First-principles data

1. InAl2P3 (space group No. 156), (11-20) slab, 4.0 Å slab: DFT (LDA) ionization energy 6.06 eV
2. double perovskite Sr2LiReO6 (space group No. 225): DFT-PBE (remark: doubtful) hole mass (harmonic mean over directions) 1.654 m_e
3. ordered YSc1.5In0.5N3 (space group No. 8), V_Y^{0} center (site 1 of 2), 24 atoms per supercell: DFT-HSE06 theoretical widest gap near the Fermi level 1.382 eV, theoretical gap between filled and empty levels 0.000 eV, net spin moment of the cell 2.999 μB, largest spin moment on one atom 0.331 μB
4. orthorhombic tridymite (SiO2) (space group C2221): PBE+D3(BJ) theoretical band gap 5.43 eV; vs experimental value: SiO2 (amorphous): band gap 8.9 eV (approximate)
5. ordered PbMo0.5W0.5O4 (space group No. 82): DFT-PBE mean electron mass 1.21 m_e
6. BiSb3Se3Te3 (space group No. 8), S_Se center (site 2 of 3), substitution level 1/9: PET-OMat-S+D3(BJ) (machine-learned potential) substitution energy -0.03 eV
7. Fe3Co2Ni (space group No. 123), (1 1 0) slab, 6.0 Å slab: DFT-PBEsol surface energy 2.42 J/m2
8. ordered Sn0.5Ge0.5Se (space group No. 26): SCAN theoretical smallest direct gap 1.136 eV